Simulation summary

r²SCAN gives a dilute Al solute in NbRuP [Pnma] (remark: it replaces P; with a chemical potential of -2.17 eV for the replaced atom) a heat of solution from its element of -0.59 eV.
r²SCAN predicts that a dilute Cu solute in ScNbB4 [Immm] (remark: it replaces Sc; with a chemical potential of -3.29 eV for the replaced atom) has a heat of solution from its element of 1.49 eV.
r²SCAN predicts that an isolated Cu impurity in Cr3B4 [Immm] (remark: it replaces Cr; with a chemical potential of -0.64 eV for the replaced atom) has a heat of solution from its element of 0.91 eV.
r²SCAN gives an isolated Co impurity in NbSiAs [P4/nmm] (remark: it replaces Si; with a chemical potential of -0.35 eV for the replaced atom) a heat of solution from its element of 1.01 eV.
r²SCAN predicts that dilute substitutional O on the B site (OB) in Sc2Co21B6 [Fm-3m] (remark: with a chemical potential of -0.57 eV for the replaced atom) has a heat of solution from its element of -0.06 eV.
r²SCAN gives an isolated Zn impurity in MnCu7 [Fm-3m] (remark: it replaces Mn; with a chemical potential of -0.18 eV for the replaced atom) a heat of solution from its element of -0.60 eV.
r²SCAN predicts that an isolated S impurity in anti-ThCr2Si2-type La2BiO2 (remark: it replaces Bi; with a chemical potential of -1.52 eV for the replaced atom) has a heat of solution from its element of -2.79 eV.
r²SCAN gives a dilute Ga solute in TiW7 [P4/mmm] (remark: it replaces W; with a chemical potential of -0.03 eV for the replaced atom) a heat of solution from its element of 0.76 eV.
r²SCAN predicts that an isolated Al impurity in B2 FeRh (remark: it replaces Fe; with a chemical potential of -0.46 eV for the replaced atom) has a heat of solution from its element of -2.32 eV.
r²SCAN gives a dilute S solute in TiCoSi [Pnma] (remark: it replaces Si; with a chemical potential of -1.37 eV for the replaced atom) a heat of solution from its element of -1.93 eV.
r²SCAN predicts that an isolated Sn impurity in ZrAl8C7 [R-3m] (remark: it replaces Al; with a chemical potential of -0.39 eV for the replaced atom) has a heat of solution from its element of 1.91 eV.
r²SCAN gives an isolated Cu impurity in hexagonal Ni3N (remark: it replaces Ni; with a chemical potential of 0.0 eV for the replaced atom) a heat of solution from its element of 0.39 eV.
r²SCAN predicts that dilute substitutional Mg on the vanadium site (Mg_V) in β-V3S (remark: with a chemical potential of 0.0 eV for the replaced atom) has a heat of solution from its element of 1.48 eV.
r²SCAN gives an isolated S impurity in CeRhAl [Pnma] (remark: it replaces Rh; with a chemical potential of -1.78 eV for the replaced atom) a heat of solution from its element of -2.84 eV.
r²SCAN predicts that an isolated Cr impurity in WFeB [Pnma] (remark: it replaces Fe; with a chemical potential of 0.0 eV for the replaced atom) has a heat of solution from its element of 0.14 eV.
r²SCAN predicts that an isolated Ca impurity in η-AuSn4 [Ccce] (remark: it replaces Sn; with a chemical potential of 0.0 eV for the replaced atom) has a heat of solution from its element of -1.71 eV.
r²SCAN predicts that a dilute Sn solute in L12 MnNi3 [Pm-3m] (remark: it replaces Mn; with a chemical potential of -0.81 eV for the replaced atom) has a heat of solution from its element of -0.33 eV.
r²SCAN predicts that a dilute O solute on C's site in Ti3AlC4 [Pm-3m] (remark: with a chemical potential of 0.0 eV for the replaced atom) has a heat of solution from its element of -6.49 eV.
r²SCAN gives an isolated Sn impurity in HoMn4Al8 [I4/mmm] (remark: it replaces Al; with a chemical potential of -0.23 eV for the replaced atom) a heat of solution from its element of 0.48 eV.
r²SCAN predicts that an isolated Au impurity in L10 NiPt [P4/mmm] (remark: it replaces Pt; with a chemical potential of -0.22 eV for the replaced atom) has a heat of solution from its element of 0.36 eV.
r²SCAN gives a dilute Pt solute in Pd2Si [P-62m] (remark: it replaces Pd; with a chemical potential of -1.02 eV for the replaced atom) a heat of solution from its element of -1.21 eV.
r²SCAN predicts that an isolated Al impurity in Ca2Pd5Cu2In [P4/mbm] (remark: it replaces Cu; with a chemical potential of -0.03 eV for the replaced atom) has a heat of solution from its element of -1.14 eV.
r²SCAN+rVV10 predicts that an isolated Mn impurity in Bi3Te2S [P-3m1] (remark: it replaces Bi; with a chemical potential of 0.0 eV for the replaced atom) has a heat of solution from its element of -0.84 eV.
r²SCAN gives an isolated P impurity in L12 Ni3Si (remark: it replaces Si; with a chemical potential of -1.75 eV for the replaced atom) a heat of solution from its element of -1.08 eV.
r²SCAN gives an isolated P impurity in Co2Si [Pnma] (remark: it replaces Si; with a chemical potential of -0.96 eV for the replaced atom) a heat of solution from its element of -1.00 eV.
r²SCAN gives an isolated Sb impurity in alpha-MoB (remark: it replaces Mo; with a chemical potential of -0.75 eV for the replaced atom) a heat of solution from its element of 5.37 eV.
r²SCAN gives an isolated Cr impurity in Hf2Ga [I4/mcm] (remark: it replaces Ga; with a chemical potential of -1.4 eV for the replaced atom) a heat of solution from its element of 0.68 eV.
r²SCAN+rVV10 gives an isolated Co impurity in stannite-type Cu2HgSnTe4 (remark: it replaces Hg; with a chemical potential of -0.25 eV for the replaced atom) a heat of solution from its element of 0.20 eV.
r²SCAN gives a dilute Mn solute in chalcopyrite CuInSe2 [I-42d] (remark: it replaces In; with a chemical potential of -1.78 eV for the replaced atom) a heat of solution from its element of -1.85 eV.
r²SCAN gives a dilute Sb solute in Y2RhSi2 [C2/m] (remark: it replaces Si; with a chemical potential of -1.41 eV for the replaced atom) a heat of solution from its element of -1.50 eV.
r²SCAN gives a dilute As solute in AuCu3-type YTl3 [Pm-3m] (remark: it replaces Tl; with a chemical potential of -0.07 eV for the replaced atom) a heat of solution from its element of -0.66 eV.
r²SCAN predicts that an isolated La impurity in Ti5Ge3 [P63/mcm] (remark: it replaces Ti; with a chemical potential of -0.82 eV for the replaced atom) has a heat of solution from its element of 1.08 eV.